crystal; symmetry; case; method; remark; result
Sn₂Ba₂Se₃Te₃; Cm; -; PBE; -; volume 36.1 Å³ per atom
CaSrSn2O6; Fm-3m; -; MACE-MPA-0+D3(BJ) (machine-learned potential); -; volume 13.4 Å³ per atom
lead diselenite (PbSe₂O₅); P2₁/c; -; PBEsol; -; directionally averaged hole effective mass (harmonic mean) 1.456 m0
Al₇NiPt₂Ru₄; P4mm; +1.2% uniaxial strain along [110]; r2SCAN; -; "density of states within about 0.4 eV of the Fermi energy 0.419 states/eV per atom; energy difference ΔE with respect to the unstrained lattice 1.802 meV/atom; axial stress under uniaxial loading (tensile positive) 3.619 GPa"
AlGaIn₂O₄; P3̄m1; -; PBEsol; without LO-TO splitting; highest phonon wavenumber at q = 0 (without LO–TO splitting) 702 cm-1
ordered Mg₀.₇₅Zn₀.₂₅O; Cmmm; -; PBE; -; theoretical lowest direct band-gap energy E_dir 3.227 eV
MgK₂O₂; Immm; -; PBE; -; CBM effective mass 0.36 m0
Zn₇SeTe₆; R3̄m; on the lattice of Cd7SeTe6; PBE; -; theoretical electronic band gap 0.00 eV
sulvanite-type Cu3NbS4; P-43m; -; PBE0; -; theoretical lowest direct band-gap energy E_dir 3.874 eV
SnRuSr₂O₆; I4/m; +1.6% uniaxial strain along [001]; PBEsol; -; net magnetic moment μ 0.20 μB/atom
Al₃Ga₂InP₆; Pm; -; MACE-MPA-0 (machine-learned potential); -; lowest optical phonon frequency at Γ (imaginary shown as negative) 65.85 cm-1
Hg₂Cd₄S₃Se₃; P3m1; -; Stillinger-Weber (force field); -; lowest optical phonon frequency at Γ (imaginary shown as negative) 30.82 cm-1